First-principles data

Fe6CoPt2Ni(110) surface in P4mm, No. 99, d_slab = 3.8 Å
functional: r²SCAN
surface energy γ: 2.28 J m-2

Pt3Si in Pnma, (001) surface, 13.8 Å film
functional: r²SCAN+SOC
remark: doubtful: it includes the strain energy of another functional's geometry
surface energy γ: 1.78 J m-2

SrSnF6(001) surface in Fm-3m, No. 225, d_slab = 13.1 Å
functional: PBEsol+D3(BJ)
surface energy γ: 0.37 J m-2

Pd4Ni2Ge2Si(010) surface in Amm2, No. 38, d_slab = 5.4 Å
functional: LDA
remark: doubtful: it includes the strain energy of another functional's geometry
surface energy γ: 1.94 J m-2

WFe5Al4 in P4/mmm, (101) surface, 8.5 Å film
functional: PET-OMat-S (machine-learned potential)
surface energy γ: 2.44 J m-2

TaTcIrAl(110) surface in F-43m, No. 216, d_slab = 8.7 Å
functional: GGA-PBEsol
surface energy γ: 2.89 J m-2

YPd2ZnGa2(11-20) surface in P-3m1, No. 164, d_slab = 8.5 Å
functional: HSE
remark: doubtful: it includes the strain energy of another functional's geometry
surface energy γ: 1.28 J m-2

CaPd4Bi2(100) surface in P4_2/mnm, No. 136, d_slab = 12.0 Å
functional: HSE
remark: doubtful: it includes the strain energy of another functional's geometry
surface energy γ: 0.79 J m-2

K3ReH6(110) surface in Fm-3m, No. 225, d_slab = 6.0 Å
functional: optB88-vdW
remark: doubtful: it includes the strain energy of another functional's geometry
surface energy γ: 0.48 J m-2

Cu5In(100) surface in Cmmm, No. 65, d_slab = 7.6 Å
functional: GGA-PBEsol
surface energy γ: 1.46 J m-2

RhAsP(001) surface in P2_1/c, No. 14, d_slab = 5.5 Å
functional: PET-OMAD-S (machine-learned potential)
surface energy γ: 1.15 J m-2

SrGe2 in R-3m, (11-20) surface, 4.1 Å film
functional: r²SCAN
surface energy γ: 0.64 J m-2